Computed values

Formula; Case; Method; Bader charge of the reacting W atom at the transition state [e]; Bader charge of the reacting C atom at the transition state [e]; Bader charge of the reacting H atom at the transition state [e]
pristine W(110); "reaction Mo(PhEt)2 → C16H19Mo* + H* (by C-H scission; Mo(PhEt)2 = bis(ethylbenzene)molybdenum) at a full inhibitor layer of butanethiol (bound by BuSH → C4H9* + S* + ½ H2; 2.7 per nm²), less one molecule per cell,, supercell area of 1.48 nm²"; r2SCAN+rVV10; 0.26; -0.31; -0.09